With LAK on r2SCAN geometries, we obtain for an O atom (bonded to 3 In and 1 Ga; 3.16 Å from the defect) at interstitial H (charge -1; as a hydroxyl; nearest metals In at 2.5 Å, Zn at 2.6 Å, In at 2.8 Å, Zn at 2.8 Å and Zn at 2.8 Å) in a-InGaZnO$_{4}$ (low density, 4.75 g/cc) (remark: such values missed their lab check; a learned potential made the glass; metals trap two of the electrons, and in HSE06 such forms are almost never as stable as charge +1; includes a lasting rearrangement of the glass) a ¹⁷O NMR quadrupolar coupling parameter C_Q of 3.22 MHz.